Computed values

compound & symmetry & case & method & distance from the B atom to its nearest neighbour, P (charge +3) [Å] & distance from the B atom to its nearest neighbour, P (charge +1) [Å] \\
\hline
cubic ordered InAs$_{0.25}$P$_{0.75}$ & P-43m & B in an interstitial position, chemically ordered alloy & HSE06 hybrid DFT & 1.93 & 1.73 \\